First-principles data

When a Zn atom (bonded to 4 O; to 5 O without the defect; 2.76 Å from the defect) at interstitial H (charge -1; as a hydroxyl; nearest metals Zn at 2.6 Å, Zn at 2.6 Å, Zn at 2.6 Å, Ga at 2.6 Å and Zn at 2.8 Å) in amorphous mixed oxide of indium, gallium and zinc in the atomic proportions 1:3:6 is calculated with LAK on r2SCAN geometries (remark: such values missed their lab check; a learned potential made the glass; it may ionize in a larger cell; metals trap two of the electrons, and in HSE06 such forms are almost never as stable as charge +1; includes a lasting rearrangement of the glass; the sign means little, as η is near 1), the quadrupole coupling C_Q of ⁶⁷Zn is 21.2 MHz. When a Zn atom (bonded to 4 O; 3.27 Å from the defect) at interstitial H (charge -1; as a hydroxyl; nearest metals Ga at 2.3 Å, Ga at 2.3 Å, Zn at 2.8 Å, Zn at 3.0 Å and In at 3.0 Å) in amorphous mixed oxide of indium, gallium and zinc in the atomic proportions 1:2:1 is calculated with r²SCAN (remark: such values missed their lab check; a learned potential made the glass; metals trap two of the electrons, and in HSE06 such forms are almost never as stable as charge +1; includes a lasting rearrangement of the glass), the quadrupole coupling C_Q of ⁶⁷Zn is 17.8 MHz and the field-gradient asymmetry η is 0.71. We ran HSE06 on r2SCAN geometries on a Zn atom (bonded to 4 O at 1.92 to 2.06 Å) in amorphous mixed oxide of indium, gallium and zinc in the atomic proportions 1:1:2 (quenched, defect-free, sample ID 8) (remark: such values missed their lab check; a learned potential made the glass) and found that its quadrupole coupling C_Q of ⁶⁷Zn is 15.1 MHz. We ran r²SCAN on a Zn atom (neighbours O at 1.89, 1.90, 1.91 and 2.26 Å; nearest metal Zn at 2.89 Å; 2.17 Å from the defect) at interstitial H (charge +1; as a hydroxyl; nearest metals Zn at 2.2 Å, Zn at 2.4 Å, Zn at 2.4 Å, Zn at 2.7 Å and In at 2.7 Å) in a-InZnO (In:Zn = 1:5) (remark: such values missed their lab check; a learned potential made the glass; includes a lasting rearrangement of the glass) and found that its quadrupole coupling C_Q of ⁶⁷Zn is 37.4 MHz and its field-gradient asymmetry η is 0.42. We ran HSE06 on r2SCAN geometries on a Zn atom (bonded to 4 O; 2.70 Å from the defect) at an O vacancy with one H 3.6 Å away (charge -1; as H on metal; the missing O was bonded to 1 In, 2 Ga and 1 Zn; the metals nearest to the vacant site are Ga at 1.3 Å, In at 1.7 Å, Zn at 2.7 Å, Ga at 3.1 Å and Zn at 3.3 Å) in amorphous mixed oxide of indium, gallium and zinc in the atomic proportions 2:1:3 (remark: such values missed their lab check; a learned potential made the glass; metals trap two of the electrons, and in HSE06 such forms are almost never as stable as charge +1) and found that its quadrupole coupling C_Q of ⁶⁷Zn is 30.3 MHz. When a Zn atom (bonded to 5 O; 2.54 Å from the defect) at an O vacancy (charge 0; the missing O was bonded to 3 Ga and 1 Zn; nearest metals Ga at 1.4 Å, Ga at 1.8 Å, Ga at 2.4 Å, Zn at 2.5 Å and Ga at 3.7 Å) in amorphous mixed oxide of indium, gallium and zinc in the atomic proportions 1:4:1 is calculated with LAK on r2SCAN geometries (remark: such values missed their lab check; a learned potential made the glass), the quadrupole coupling C_Q of ⁶⁷Zn is -31.2 MHz. We ran r²SCAN on a Zn atom (bonded to 4 O at 1.95 to 2.02 Å) (the lower in coupling of 2 such) in a-InZnO (In:Zn = 1:2) (quenched, defect-free, sample ID 7) (remark: such values missed their lab check; a learned potential made the glass) and found that its quadrupole coupling C_Q of ⁶⁷Zn is -11.9 MHz and its field-gradient asymmetry η is 0.28. When a Zn atom (bonded to 5 O; 2.65 Å from the defect) at an O vacancy with one H 2.2 Å away (charge -1; as H on metal; the missing O was bonded to 1 Ga and 3 Zn; the metals nearest to the vacant site are Ga at 1.5 Å, Zn at 1.7 Å, Zn at 1.8 Å, Zn at 2.0 Å and Ga at 3.3 Å) in a-GaZnO (Ga:Zn = 1:1) is calculated with r²SCAN (remark: such values missed their lab check; a learned potential made the glass; metals trap two of the electrons), the quadrupole coupling C_Q of ⁶⁷Zn is 14.8 MHz and the field-gradient asymmetry η is 0.50. When a Zn atom (bonded to 4 O at 1.92 to 2.13 Å) in a-GaZnO (Ga:Zn = 1:5) (quenched, defect-free, sample ID 5) is calculated with HSE06 on r2SCAN geometries (remark: such values missed their lab check; a learned potential made the glass), the quadrupole coupling C_Q of ⁶⁷Zn is 29.5 MHz. We ran r²SCAN on a Zn atom (bonded to 4 O; 3.75 Å from the defect) at interstitial H (charge -1; as a hydroxyl; nearest metals Zn at 2.3 Å, Zn at 2.4 Å, In at 3.0 Å, Ga at 3.0 Å and In at 3.0 Å) in non-crystalline InGaZnO<sub>4</sub> formed by cooling at 270 kelvin per picosecond (remark: such values missed their lab check; a learned potential made the glass; metals trap two of the electrons, and in HSE06 such forms are almost never as stable as charge +1) and found that its quadrupole coupling C_Q of ⁶⁷Zn is -34.0 MHz and its field-gradient asymmetry η is 0.34. We ran r²SCAN on a Zn atom (bonded to 4 O; 3.49 Å from the defect) at an O vacancy (charge 0; the missing O was bonded to 1 Ga and 3 Zn; nearest metals Zn at 1.4 Å, Ga at 1.7 Å, Zn at 2.5 Å, Zn at 2.7 Å and Zn at 2.8 Å) in a-GaZnO (Ga:Zn = 1:2) (remark: such values missed their lab check; a learned potential made the glass; the sign means little, as η is near 1) and found that its quadrupole coupling C_Q of ⁶⁷Zn is 22.0 MHz and its field-gradient asymmetry η is 0.93. We ran LAK on r2SCAN geometries on a Zn atom (bonded to 4 O; 3.52 Å from the defect) at an O vacancy holding one H (charge -1; as H on metal; the missing O was bonded to 2 In and 2 Zn; nearest metals In at 2.0 Å, Zn at 2.0 Å, In at 2.1 Å, Zn at 2.3 Å and Ga at 3.4 Å) in amorphous mixed oxide of indium, gallium and zinc in the atomic proportions 2:1:2 (remark: such values missed their lab check; a learned potential made the glass; it may ionize in a larger cell; metals trap two of the electrons, and in HSE06 such forms are almost never as stable as charge +1) and found that its quadrupole coupling C_Q of ⁶⁷Zn is 23.0 MHz. We ran LAK on r2SCAN geometries on a Zn atom (bonded to 4 O; 3.50 Å from the defect) at an O vacancy (charge 0; the missing O was bonded to 3 In; nearest metals In at 1.9 Å, In at 1.9 Å, In at 2.3 Å, Zn at 3.5 Å and Zn at 3.5 Å) in amorphous mixed oxide of indium, gallium and zinc in the atomic proportions 3:1:2 (remark: such values missed their lab check; a learned potential made the glass; the sign means little, as η is near 1) and found that its quadrupole coupling C_Q of ⁶⁷Zn is 21.4 MHz. When a Zn atom (bonded to 4 O; 3.74 Å from the defect) at an O vacancy (charge +2; the missing O was bonded to 4 In; nearest metals In at 2.4 Å, In at 2.4 Å, In at 2.7 Å, In at 2.9 Å and Zn at 3.6 Å) in a-InZnO (In:Zn = 2:1) is calculated with LAK on r2SCAN geometries (remark: such values missed their lab check; a learned potential made the glass), the quadrupole coupling C_Q of ⁶⁷Zn is 14.6 MHz. We ran r²SCAN on a Zn atom (bonded to 4 O; 3.57 Å from the defect) at an O vacancy holding one H (charge +1; as H on metal; the missing O was bonded to 1 In and 2 Zn; nearest metals Zn at 1.7 Å, Zn at 1.7 Å, Zn at 2.8 Å, In at 3.0 Å and In at 3.3 Å) in amorphous mixed oxide of indium, gallium and zinc in the atomic proportions 1:1:4 (remark: such values missed their lab check; a learned potential made the glass; includes a lasting rearrangement of the glass) and found that its quadrupole coupling C_Q of ⁶⁷Zn is 26.0 MHz and its field-gradient asymmetry η is 0.15. When a Zn atom (with a share of the trapped electrons; neighbours O at 1.96, 1.97 and 2.18 Å; nearest metal Zn at 2.51 Å; 1.55 Å from the defect) at an O vacancy with one H 2.1 Å away (charge -1; as H on metal; the missing O was bonded to 1 In and 3 Zn; the metals nearest to the vacant site are Zn at 1.6 Å, Zn at 1.9 Å, In at 2.0 Å, Zn at 2.7 Å and Zn at 3.3 Å) in amorphous mixed oxide of indium, gallium and zinc in the atomic proportions 3:1:1 is calculated with HSE06 on r2SCAN geometries (remark: such values missed their lab check; a learned potential made the glass; it may ionize in a larger cell; metals trap two of the electrons, and in HSE06 such forms are almost never as stable as charge +1), the quadrupole coupling C_Q of ⁶⁷Zn is 20.2 MHz and the field-gradient asymmetry η is 0.15. When a Zn atom (bonded to 5 O; 3.16 Å from the defect) at an O vacancy holding one H (charge +1; as H on metal; the missing O was bonded to 2 In and 1 Zn; nearest metals Zn at 1.9 Å, In at 2.2 Å, In at 2.5 Å, Zn at 3.2 Å and In at 3.2 Å) in a-InZnO (In:Zn = 5:1) is calculated with LAK on r2SCAN geometries (remark: such values missed their lab check; a learned potential made the glass), the quadrupole coupling C_Q of ⁶⁷Zn is -12.8 MHz. We ran LAK on r2SCAN geometries on a Zn atom (bonded to 4 O; 2.58 Å from the defect) at interstitial H (charge -1; as H on metal; nearest metals In at 1.8 Å, Zn at 2.5 Å, Zn at 2.6 Å, Zn at 2.7 Å and Zn at 3.2 Å) in a-InZnO (In:Zn = 1:3) (remark: such values missed their lab check; a learned potential made the glass; usually not the lowest form at this charge; the sign means little, as η is near 1) and found that its quadrupole coupling C_Q of ⁶⁷Zn is -14.5 MHz. We ran r²SCAN on a Zn atom (neighbours O at 1.82, 1.90 and 1.92 Å; nearest metal In at 3.01 Å; 2.4 Å from the defect) at an O vacancy (charge +2; the missing O was bonded to 2 In and 1 Zn; nearest metals In at 2.3 Å, Zn at 2.4 Å, In at 2.6 Å, Zn at 2.9 Å and In at 3.1 Å) in amorphous mixed oxide of indium, gallium and zinc in the atomic proportions 4:1:1 (remark: such values missed their lab check; a learned potential made the glass) and found that its quadrupole coupling C_Q of ⁶⁷Zn is 52.3 MHz and its field-gradient asymmetry η is 0.44. When a Zn atom (bonded to 4 O; 2.04 Å from the defect) at an O vacancy with one H 3.5 Å away (charge -1; as H on metal; the missing O was bonded to 1 Ga and 3 Zn; the metals nearest to the vacant site are Zn at 1.5 Å, Ga at 1.7 Å, Zn at 2.0 Å, In at 3.3 Å and Ga at 3.5 Å) in amorphous mixed oxide of indium, gallium and zinc in the atomic proportions 3:2:1 is calculated with HSE06 on r2SCAN geometries (remark: such values missed their lab check; a learned potential made the glass; metals trap two of the electrons, and in HSE06 such forms are almost never as stable as charge +1), the quadrupole coupling C_Q of ⁶⁷Zn is -17.2 MHz. We ran HSE06 on r2SCAN geometries on a Zn atom (bonded to 4 O; 2.47 Å from the defect) at interstitial H (charge +1; as a hydroxyl; nearest metals Ga at 2.3 Å, Zn at 2.5 Å, Zn at 2.5 Å, Ga at 2.9 Å and Ga at 3.1 Å) in a-GaZnO (Ga:Zn = 2:1) (remark: such values missed their lab check; a learned potential made the glass) and found that its quadrupole coupling C_Q of ⁶⁷Zn is -18.2 MHz. We ran r²SCAN on a Zn atom (bonded to 5 O; to 4 O without the defect; 2.50 Å from the defect) at interstitial H (charge -1; as a hydroxyl; nearest metals Zn at 2.5 Å, Ga at 2.5 Å, Ga at 2.6 Å, Ga at 2.6 Å and Ga at 2.8 Å) in a-GaZnO (Ga:Zn = 5:1) (remark: such values missed their lab check; a learned potential made the glass; metals trap two of the electrons) and found that its quadrupole coupling C_Q of ⁶⁷Zn is 19.4 MHz and its field-gradient asymmetry η is 0.81. When a Zn atom (bonded to 4 O; 3.70 Å from the defect) at interstitial H (charge -1; as H on metal; nearest metals Zn at 1.6 Å, Zn at 1.7 Å, In at 3.3 Å, Zn at 3.5 Å and In at 3.6 Å) in a-InZnO (In:Zn = 1:1) is calculated with HSE06 on r2SCAN geometries (remark: such values missed their lab check; a learned potential made the glass; usually not the lowest form at this charge), the quadrupole coupling C_Q of ⁶⁷Zn is -26.6 MHz. When a Zn atom (bonded to 4 O; 3.45 Å from the defect) at an O vacancy with one H 2.7 Å away (charge -1; as H on metal; the missing O was bonded to 1 In and 3 Zn; the metals nearest to the vacant site are Zn at 1.6 Å, Zn at 1.8 Å, In at 2.0 Å, Zn at 2.2 Å and Zn at 3.1 Å) in amorphous mixed oxide of indium, gallium and zinc in the atomic proportions 5:1:6 is calculated with HSE06 on r2SCAN geometries (remark: such values missed their lab check; a learned potential made the glass; it may ionize in a larger cell; metals trap two of the electrons, and in HSE06 such forms are almost never as stable as charge +1; the sign means little, as η is near 1), the quadrupole coupling C_Q of ⁶⁷Zn is -12.2 MHz.